Calculations on ZrCe3O8 in Pm-3m, No. 221 with r2SCAN yield a density of 6.93 g/cm³, an energy above competing phases of 48 meV/atom and a cohesive energy of 7.04 eV/atom.

Calculations on Ag3NbPo4 in P-43m, No. 215 with r²SCAN+rVV10 yield a density of 7.77 g/cm³ and a cohesive energy of 3.28 eV/atom.